| compound | space group | theory | mean atomic volume [Å³/atom] |
|---|---|---|---|
| CrTa2S6 | C2/m | rVV10 | 20.1 |
| Pd14NbTi | Cmmm | GFN1-xTB (tight binding) | 15.5 |